According to r²SCAN+SOC, CdGeS4Tl2 (I-42m) has a V/N of 25.1 Å³/atom.